Computed values

- Ta5Fe (space group P4/mmm, #123): DFT-HSE06 compression modulus 171 GPa
- ZnAu2Al (space group P63/mmc, #194): DFT-PBEsol compression modulus 129 GPa
- TaNbWZn (space group I4/mmm): DFT-HSE06 compression modulus 196 GPa
- Ti3Si3Mo2Ru4 (space group I4/mmm, #139): SevenNet-0 (machine-learned potential) compression modulus 226 GPa